DFT results

| crystal | symmetry | system | method | remark | smallest-magnitude principal value of the ¹³C hyperfine tensor [MHz] | principal ¹³C hyperfine coupling constant of intermediate magnitude [MHz] | ¹³C hyperfine principal value A_zz (largest in magnitude) [MHz] | core polarisation term of the ¹³C isotropic HFCC [MHz] |
|---|---|---|---|---|---|---|---|---|
| C | Fd-3m | S on C's site, charge -1, spin 1/2, about C2v symmetry, nucleus: C with 4 C at 1.52 to 1.55 Å, 3.75 Å from the atom with the most spin, mean of 4 alike | HSE06 | probably depends on the cell's size | 25.6 | 25.7 | 28.8 | -0.47 |
| 4H-carborundum | #186 | nitrogen interstitial defect neighboring a chlorine-for-carbon substitution (N_i–Cl_C), 4H polytype, charge -1, spin 1/2, on the hexagonal site of C, about Cs symmetry, nucleus: C with 4 Si at 1.83 to 1.90 Å, 1.9 Å from the atom with the most spin, mean of 3 alike | HSE06 | - | 49.4 | 49.6 | 63.4 | -3.68 |